1. gaseous NbOCl2, name: dichlorooxoniobium: G0W0@ωB97X-D3(BJ)//ωB97X-D3(BJ) (remark: not checked against measurements) E_B of occupied level 7 (numbered from the HOMO, degenerate levels grouped) 13.9 eV, E_B of occupied level 8 (numbered from the HOMO, degenerate levels grouped) 13.9 eV, E_B of occupied level 9 (numbered from the HOMO, degenerate levels grouped) 14.1 eV, E_B of occupied level 10 (numbered from the HOMO, degenerate levels grouped) 14.3 eV, E_B of occupied level 11 (numbered from the HOMO, degenerate levels grouped) 24.9 eV, E_B of occupied level 12 (numbered from the HOMO, degenerate levels grouped) 27.9 eV
2. gaseous As(SiH3)3, name: tris(silyl)arsine: G0W0@ωB97X-D3(BJ)//ωB97X-D3(BJ) E_B of occupied level 7 (numbered from the HOMO, degenerate levels grouped) 17.9 eV
3. gaseous PHMe2, name: dimethylphosphine: G0W0@ωB97X-D3(BJ)//ωB97X-D3(BJ) (remark: not checked against measurements) E_B of occupied level 7 (numbered from the HOMO, degenerate levels grouped) 22.6 eV, E_B of occupied level 8 (numbered from the HOMO, degenerate levels grouped) 23.8 eV
4. gaseous Rh(OAc)3, name: tris(acetato)rhodium: G0W0@ωB97X-D3(BJ)//ωB97X-D3(BJ) (remark: not checked against measurements) E_B of occupied level 7 (numbered from the HOMO, degenerate levels grouped) 12.8 eV, E_B of occupied level 8 (numbered from the HOMO, degenerate levels grouped) 13.8 eV, E_B of occupied level 9 (numbered from the HOMO, degenerate levels grouped) 14.3 eV, E_B of occupied level 10 (numbered from the HOMO, degenerate levels grouped) 14.7 eV, E_B of occupied level 11 (numbered from the HOMO, degenerate levels grouped) 16.0 eV, E_B of occupied level 12 (numbered from the HOMO, degenerate levels grouped) 16.2 eV
5. gaseous NiF(dmap), name: (1-dimethylamino-2-propoxo)fluoronickel: G0W0@ωB97X-D3(BJ)//ωB97X-D3(BJ) (remark: not checked against measurements) E_B of occupied level 7 (numbered from the HOMO, degenerate levels grouped) 10.5 eV, E_B of occupied level 8 (numbered from the HOMO, degenerate levels grouped) 10.8 eV, E_B of occupied level 9 (numbered from the HOMO, degenerate levels grouped) 11.3 eV, E_B of occupied level 10 (numbered from the HOMO, degenerate levels grouped) 11.8 eV, E_B of occupied level 11 (numbered from the HOMO, degenerate levels grouped) 12.0 eV, E_B of occupied level 12 (numbered from the HOMO, degenerate levels grouped) 12.4 eV
6. gaseous AlMe(SH), name: methyl(sulfanyl)aluminium: G0W0@ωB97X-D3(BJ)//ωB97X-D3(BJ) (remark: not checked against measurements) E_B of occupied level 7 (numbered from the HOMO, degenerate levels grouped) 14.1 eV, E_B of occupied level 8 (numbered from the HOMO, degenerate levels grouped) 14.5 eV, E_B of occupied level 9 (numbered from the HOMO, degenerate levels grouped) 22.1 eV, E_B of occupied level 10 (numbered from the HOMO, degenerate levels grouped) 22.2 eV
7. gaseous CoHCl, name: chlorohydridocobalt: G0W0@ωB97X-D3(BJ)//ωB97X-D3(BJ) (remark: not checked against measurements) E_B of occupied level 7 (numbered from the HOMO, degenerate levels grouped) 12.6 eV, E_B of occupied level 8 (numbered from the HOMO, degenerate levels grouped) 13.5 eV, E_B of occupied level 9 (numbered from the HOMO, degenerate levels grouped) 14.4 eV, E_B of occupied level 10 (numbered from the HOMO, degenerate levels grouped) 15.4 eV, E_B of occupied level 11 (numbered from the HOMO, degenerate levels grouped) 15.8 eV, E_B of occupied level 12 (numbered from the HOMO, degenerate levels grouped) 24.2 eV
8. gaseous GeH2(OMe), name: dihydrido(methoxo)germanium: G0W0@ωB97X-D3(BJ)//ωB97X-D3(BJ) (remark: not checked against measurements) E_B of occupied level 7 (numbered from the HOMO, degenerate levels grouped) 14.8 eV, E_B of occupied level 8 (numbered from the HOMO, degenerate levels grouped) 15.6 eV, E_B of occupied level 9 (numbered from the HOMO, degenerate levels grouped) 17.9 eV, E_B of occupied level 10 (numbered from the HOMO, degenerate levels grouped) 18.4 eV, E_B of occupied level 11 (numbered from the HOMO, degenerate levels grouped) 22.4 eV, E_B of occupied level 12 (numbered from the HOMO, degenerate levels grouped) 30.7 eV
9. gaseous V(NtBu)H3, name: (tert-butylimido)trihydridovanadium: G0W0@ωB97X-D3(BJ)//ωB97X-D3(BJ) (remark: not checked against measurements) E_B of occupied level 7 (numbered from the HOMO, degenerate levels grouped) 14.2 eV, E_B of occupied level 8 (numbered from the HOMO, degenerate levels grouped) 15.6 eV, E_B of occupied level 9 (numbered from the HOMO, degenerate levels grouped) 15.8 eV, E_B of occupied level 10 (numbered from the HOMO, degenerate levels grouped) 18.0 eV, E_B of occupied level 11 (numbered from the HOMO, degenerate levels grouped) 22.7 eV, E_B of occupied level 12 (numbered from the HOMO, degenerate levels grouped) 23.3 eV
10. gaseous Ge(SH), name: (sulfanyl)germanium: G0W0@ωB97X-D3(BJ)//ωB97X-D3(BJ) (remark: not checked against measurements) E_B of occupied level 7 (numbered from the HOMO, degenerate levels grouped) 16.3 eV, E_B of occupied level 8 (numbered from the HOMO, degenerate levels grouped) 22.7 eV
11. gaseous La(SMe)3, name: tris(methanethiolato)lanthanum: G0W0@ωB97X-D3(BJ)//ωB97X-D3(BJ) (remark: not checked against measurements) E_B of occupied level 7 (numbered from the HOMO, degenerate levels grouped) 23.6 eV, E_B of occupied level 8 (numbered from the HOMO, degenerate levels grouped) 23.9 eV, E_B of occupied level 9 (numbered from the HOMO, degenerate levels grouped) 26.0 eV, E_B of occupied level 10 (numbered from the HOMO, degenerate levels grouped) 26.1 eV
12. gaseous AlCl(NMe2), name: chloro(dimethylamido)aluminium: G0W0@ωB97X-D3(BJ)//ωB97X-D3(BJ) (remark: not checked against measurements) E_B of occupied level 7 (numbered from the HOMO, degenerate levels grouped) 14.1 eV, E_B of occupied level 8 (numbered from the HOMO, degenerate levels grouped) 14.1 eV, E_B of occupied level 9 (numbered from the HOMO, degenerate levels grouped) 15.3 eV, E_B of occupied level 10 (numbered from the HOMO, degenerate levels grouped) 15.7 eV, E_B of occupied level 11 (numbered from the HOMO, degenerate levels grouped) 16.4 eV, E_B of occupied level 12 (numbered from the HOMO, degenerate levels grouped) 20.5 eV
13. gaseous BBr3(NHMe2), name: tribromo(dimethylamine)boron: G0W0@ωB97X-D3(BJ)//ωB97X-D3(BJ) E_B of occupied level 7 (numbered from the HOMO, degenerate levels grouped) 14.7 eV, E_B of occupied level 8 (numbered from the HOMO, degenerate levels grouped) 15.1 eV, E_B of occupied level 9 (numbered from the HOMO, degenerate levels grouped) 15.5 eV, E_B of occupied level 10 (numbered from the HOMO, degenerate levels grouped) 15.7 eV, E_B of occupied level 11 (numbered from the HOMO, degenerate levels grouped) 17.0 eV, E_B of occupied level 12 (numbered from the HOMO, degenerate levels grouped) 18.2 eV
14. gaseous SiF2(NMe2), name: (dimethylamido)difluorosilicon: G0W0@ωB97X-D3(BJ)//ωB97X-D3(BJ) (remark: not checked against measurements) E_B of occupied level 7 (numbered from the HOMO, degenerate levels grouped) 15.2 eV, E_B of occupied level 8 (numbered from the HOMO, degenerate levels grouped) 15.5 eV, E_B of occupied level 9 (numbered from the HOMO, degenerate levels grouped) 15.7 eV, E_B of occupied level 10 (numbered from the HOMO, degenerate levels grouped) 16.1 eV, E_B of occupied level 11 (numbered from the HOMO, degenerate levels grouped) 16.2 eV, E_B of occupied level 12 (numbered from the HOMO, degenerate levels grouped) 16.3 eV
15. gaseous SiMe3Br, name: bromotrimethylsilane: G0W0@ωB97X-D3(BJ)//ωB97X-D3(BJ) E_B of occupied level 7 (numbered from the HOMO, degenerate levels grouped) 16.1 eV
16. gaseous WOI, name: iodooxotungsten: G0W0@ωB97X-D3(BJ)//ωB97X-D3(BJ) (remark: not checked against measurements) E_B of occupied level 7 (numbered from the HOMO, degenerate levels grouped) 11.3 eV, E_B of occupied level 8 (numbered from the HOMO, degenerate levels grouped) 11.7 eV, E_B of occupied level 9 (numbered from the HOMO, degenerate levels grouped) 13.3 eV, E_B of occupied level 10 (numbered from the HOMO, degenerate levels grouped) 13.6 eV, E_B of occupied level 11 (numbered from the HOMO, degenerate levels grouped) 13.9 eV, E_B of occupied level 12 (numbered from the HOMO, degenerate levels grouped) 21.1 eV